Computed values

crystal	space group	theory	formation energy from the elements [eV per atom]
Ge1 In1 O1	P4₂/mcm	r2SCAN+rVV10	-1.02
LaIBr2	P21/m	r2SCAN+rVV10	-2.12
C2 Cr4 Ga1 Ge1	P6₃/mmc	r2SCAN	-0.06
Ca1 La1 O2	P-3m1	r2SCAN	-2.97
ZrTiWS7	Pm	r2SCAN+rVV10	-1.24
Au1 Se3 W1	P2	r2SCAN+rVV10	-0.36
Bi2ZnTiO6	C2/m	r2SCAN+D4	-1.77
Al1 In1 Li2 Te4	Pc	r2SCAN+rVV10	-0.78
C1 Ta3 Ti1	P2₁/m	r2SCAN	-0.41
Au2 Bi2 Ce1 Eu1 O12 Sr1 Y1	P1	r2SCAN	-2.13
Ba2 K1 Mo1 Nb2 O9	P-3m1	r2SCAN	-2.89
Ba8 Mo8 O23	P4/mmm	r2SCAN	-2.56
Sr2TaP2	C2/m	r2SCAN	-0.91
B1 Mn1 Pd4	Cmmm	r2SCAN	-0.31
Co1 Ge2 Y1	Cmcm	r2SCAN	-0.61
Cu2 Ge1 Ni1 P4	P1	r2SCAN+rVV10	-0.20
Sn2Sb2O5	P21/c	r2SCAN+rVV10	-1.51
Al8 Fe4 La1	I4/mmm	r2SCAN	-0.34
Fe1 Mn1 Sc1	Cmcm	r2SCAN	-0.06
LaCuO3	Pm-3m	HSE06	-1.97
Na1 Pb1 Te1	P-3m1	optB86b-vdW	-0.35
Ca2 O1 Se1	R-3m	r2SCAN	-2.55
Li5Rh3O8	R-3m	r2SCAN	-1.55
Ta3 Te1	P4/nmm	r2SCAN	-0.19
Ga1 In1 Se1	C2/m	r2SCAN+rVV10	-0.33
Rb2CuVO4	P21/c	r2SCAN	-2.04
Au3 C3 La1	P3m1	r2SCAN	-0.40
Ag3 Br6 Lu1	C2/m	r2SCAN+rVV10	-1.05
C2 Cu4 Mn1 S2	P1	r2SCAN+rVV10	-0.24
La1 Sb1 Si1 Zn1	Imm2	r2SCAN+rVV10	-0.68
B5 Be4 H24 Li1	I-4	r2SCAN	-0.13
MgSb5	C2/m	r2SCAN+rVV10	0.00